Calculated properties

formula & case & method & remark & result \\
\hline
an isolated pair of neutral B and Ar atoms & lowest electronic state found, spin-unrestricted & scalar-relativistic r2SCAN & - & net number of unpaired spins (2.2 Å apart) 1; net number of unpaired spins (2.4 Å apart) 1; net number of unpaired spins (2.6 Å apart) 1; net number of unpaired spins (2.8 Å apart) 1; net number of unpaired spins (3 Å apart) 1 \\
an isolated pair of neutral Br and Zr atoms & lowest electronic state found, spin-unrestricted & scalar-relativistic Hartree-Fock & unlike r2SCAN's & net number of unpaired spins (1.1 Å apart) 5; net number of unpaired spins (1.2 Å apart) 5; net number of unpaired spins (1.3 Å apart) 5; net number of unpaired spins (2.2 Å apart) 3 \\
free pair of neutral lithium and chromium atoms & lowest electronic state found, spin-unrestricted & scalar-relativistic CCSD(T) & unlike r2SCAN's & net number of unpaired spins (0.2 Å apart) 1; net number of unpaired spins (0.25 Å apart) 1 \\
free pair of neutral sodium and gold atoms & lowest electronic state found, spin-unrestricted & scalar-relativistic Hartree-Fock & unlike r2SCAN's & net number of unpaired spins (1.2 Å apart) 2 \\
free pair of neutral palladium and rhenium atoms & lowest electronic state found, spin-unrestricted & scalar-relativistic ωB97M-V & unlike r2SCAN's & net number of unpaired spins (0.4 Å apart) 3; net number of unpaired spins (0.8 Å apart) 5; net number of unpaired spins (1.1 Å apart) 3; net number of unpaired spins (1.6 Å apart) 1 \\
free pair of neutral carbon and niobium atoms & lowest electronic state found, spin-unrestricted & scalar-relativistic r2SCAN & - & net number of unpaired spins (0.125 Å apart) 1; net number of unpaired spins (0.15 Å apart) 1; net number of unpaired spins (0.2 Å apart) 1; net number of unpaired spins (0.25 Å apart) 1; net number of unpaired spins (0.3 Å apart) 3; net number of unpaired spins (0.35 Å apart) 3 \\
an isolated pair of neutral W and Au atoms & lowest electronic state found, spin-unrestricted & scalar-relativistic LDA & unlike r2SCAN's & net number of unpaired spins (1.4 Å apart) 3; net number of unpaired spins (1.5 Å apart) 3; net number of unpaired spins (1.6 Å apart) 3 \\
free pair of neutral phosphorus and lanthanum atoms & lowest electronic state found, spin-unrestricted & scalar-relativistic Hartree-Fock & unlike r2SCAN's & net number of unpaired spins (0.3 Å apart) 4; net number of unpaired spins (0.45 Å apart) 2; net number of unpaired spins (1.5 Å apart) 2; net number of unpaired spins (1.6 Å apart) 2; net number of unpaired spins (2.2 Å apart) 2 \\
free pair of neutral hydrogen and lead atoms & lowest electronic state found, spin-unrestricted & scalar-relativistic r2SCAN & - & net number of unpaired spins (0.3 Å apart) 3; net number of unpaired spins (0.35 Å apart) 3; net number of unpaired spins (0.4 Å apart) 3; net number of unpaired spins (0.45 Å apart) 3; net number of unpaired spins (0.5 Å apart) 3; net number of unpaired spins (0.6 Å apart) 3 \\
free pair of neutral titanium and bromine atoms & lowest electronic state found, spin-unrestricted & scalar-relativistic r2SCAN & spin-contaminated, so the true ground state's may differ & net number of unpaired spins (1.3 Å apart) 1; net number of unpaired spins (1.4 Å apart) 1; net number of unpaired spins (1.5 Å apart) 1; net number of unpaired spins (1.6 Å apart) 1; net number of unpaired spins (1.8 Å apart) 1 \\
free pair of neutral silicon and arsenic atoms & lowest electronic state found, spin-unrestricted & scalar-relativistic r2SCAN & - & net number of unpaired spins (0.5 Å apart) 1; net number of unpaired spins (0.6 Å apart) 1; net number of unpaired spins (0.7 Å apart) 1; net number of unpaired spins (0.8 Å apart) 1; net number of unpaired spins (0.9 Å apart) 1; net number of unpaired spins (1 Å apart) 1 \\
free pair of neutral titanium and iron atoms & lowest electronic state found, spin-unrestricted & scalar-relativistic r2SCAN & - & net number of unpaired spins (0.5 Å apart) 2; net number of unpaired spins (0.6 Å apart) 0.00; net number of unpaired spins (0.7 Å apart) 0.00; net number of unpaired spins (0.8 Å apart) 0.00; net number of unpaired spins (0.9 Å apart) 0.00; net number of unpaired spins (1 Å apart) 0.00 \\
free pair of neutral fluorine and bismuth atoms & lowest electronic state found, spin-unrestricted & scalar-relativistic r2SCAN & - & net number of unpaired spins (1.3 Å apart) 2; net number of unpaired spins (1.4 Å apart) 2; net number of unpaired spins (1.5 Å apart) 2; net number of unpaired spins (1.6 Å apart) 2; net number of unpaired spins (1.8 Å apart) 2 \\
free pair of neutral boron and xenon atoms & lowest electronic state found, spin-unrestricted & scalar-relativistic r2SCAN & - & net number of unpaired spins (2.8 Å apart) 1; net number of unpaired spins (3 Å apart) 1 \\
free pair of neutral magnesium and selenium atoms & lowest electronic state found, spin-unrestricted & scalar-relativistic ωB97M-V & unlike r2SCAN's & net number of unpaired spins (0.3 Å apart) 0.00 \\
an isolated pair of neutral He and W atoms & lowest electronic state found, spin-unrestricted & scalar-relativistic r2SCAN & - & net number of unpaired spins (3 Å apart) 6 \\
free pair of neutral arsenic and technetium atoms & lowest electronic state found, spin-unrestricted & scalar-relativistic r2SCAN & - & net number of unpaired spins (1.5 Å apart) 2; net number of unpaired spins (1.6 Å apart) 2; net number of unpaired spins (1.8 Å apart) 2; net number of unpaired spins (2 Å apart) 4 \\
free pair of neutral barium and tungsten atoms & lowest electronic state found, spin-unrestricted & scalar-relativistic MP2 & unlike r2SCAN's & net number of unpaired spins (1.5 Å apart) 2; net number of unpaired spins (1.6 Å apart) 2; net number of unpaired spins (1.8 Å apart) 2 \\
free pair of neutral strontium and indium atoms & lowest electronic state found, spin-unrestricted & scalar-relativistic Hartree-Fock & unlike r2SCAN's & net number of unpaired spins (1.1 Å apart) 3; net number of unpaired spins (1.2 Å apart) 3; net number of unpaired spins (1.3 Å apart) 3; net number of unpaired spins (1.4 Å apart) 3; net number of unpaired spins (1.5 Å apart) 3 \\
free pair of neutral xenon and lanthanum atoms & lowest electronic state found, spin-unrestricted & scalar-relativistic ωB97M-V & unlike r2SCAN's & net number of unpaired spins (3.75 Å apart) 1 \\
free pair of neutral rhodium and lanthanum atoms & lowest electronic state found, spin-unrestricted & scalar-relativistic Hartree-Fock & unlike r2SCAN's & net number of unpaired spins (0.7 Å apart) 4; net number of unpaired spins (0.8 Å apart) 4; net number of unpaired spins (0.9 Å apart) 2 \\
an isolated pair of neutral Sc and Sb atoms & lowest electronic state found, spin-unrestricted & scalar-relativistic r2SCAN & - & net number of unpaired spins (0.6 Å apart) 2; net number of unpaired spins (0.7 Å apart) 2; net number of unpaired spins (0.8 Å apart) 2; net number of unpaired spins (0.9 Å apart) 2; net number of unpaired spins (1 Å apart) 2; net number of unpaired spins (1.1 Å apart) 2 \\
an isolated pair of neutral Fe and Ba atoms & lowest electronic state found, spin-unrestricted & scalar-relativistic r2SCAN & spin-contaminated, so the true ground state's may differ & net number of unpaired spins (0.4 Å apart) 0.00; net number of unpaired spins (0.5 Å apart) 0.00; net number of unpaired spins (2.2 Å apart) 2 \\
an isolated pair of neutral Pd and Bi atoms & lowest electronic state found, spin-unrestricted & scalar-relativistic LDA & unlike r2SCAN's & net number of unpaired spins (0.6 Å apart) 3; net number of unpaired spins (1.6 Å apart) 1; net number of unpaired spins (2.4 Å apart) 1 \\
an isolated pair of neutral N and Ba atoms & lowest electronic state found, spin-unrestricted & scalar-relativistic r2SCAN & - & net number of unpaired spins (1.1 Å apart) 1; net number of unpaired spins (1.2 Å apart) 1; net number of unpaired spins (1.3 Å apart) 1; net number of unpaired spins (1.4 Å apart) 1; net number of unpaired spins (1.5 Å apart) 1; net number of unpaired spins (1.6 Å apart) 1 \\
free pair of neutral sodium and xenon atoms & lowest electronic state found, spin-unrestricted & scalar-relativistic Hartree-Fock & the basis may hold a barely bound electron too tightly; unlike r2SCAN's & net number of unpaired spins (0.35 Å apart) 3 \\
free pair of neutral phosphorus and titanium atoms & lowest electronic state found, spin-unrestricted & scalar-relativistic CCSD(T) & unlike r2SCAN's & net number of unpaired spins (1.3 Å apart) 1; net number of unpaired spins (1.4 Å apart) 1; net number of unpaired spins (1.5 Å apart) 1 \\
free pair of neutral aluminum and gallium atoms & lowest electronic state found, spin-unrestricted & scalar-relativistic r2SCAN & - & net number of unpaired spins (1.1 Å apart) 2; net number of unpaired spins (1.2 Å apart) 2; net number of unpaired spins (1.3 Å apart) 2; net number of unpaired spins (1.4 Å apart) 2; net number of unpaired spins (1.5 Å apart) 2; net number of unpaired spins (1.6 Å apart) 2 \\
free pair of neutral silicon and phosphorus atoms & lowest electronic state found, spin-unrestricted & scalar-relativistic ωB97M-V & unlike r2SCAN's & net number of unpaired spins (0.3 Å apart) 3 \\
free pair of neutral argon and arsenic atoms & lowest electronic state found, spin-unrestricted & scalar-relativistic r2SCAN & - & net number of unpaired spins (0.5 Å apart) 5; net number of unpaired spins (0.6 Å apart) 3; net number of unpaired spins (0.7 Å apart) 3; net number of unpaired spins (0.8 Å apart) 3; net number of unpaired spins (0.9 Å apart) 1; net number of unpaired spins (1 Å apart) 1 \\
free pair of neutral neon and aluminum atoms & lowest electronic state found, spin-unrestricted & scalar-relativistic Hartree-Fock & the basis may hold a barely bound electron too tightly; unlike r2SCAN's & net number of unpaired spins (0.125 Å apart) 3 \\
free pair of neutral boron and manganese atoms & lowest electronic state found, spin-unrestricted & scalar-relativistic Hartree-Fock & unlike r2SCAN's & net number of unpaired spins (0.45 Å apart) 2; net number of unpaired spins (0.5 Å apart) 2; net number of unpaired spins (0.8 Å apart) 4; net number of unpaired spins (0.9 Å apart) 4; net number of unpaired spins (1 Å apart) 4; net number of unpaired spins (1.1 Å apart) 4 \\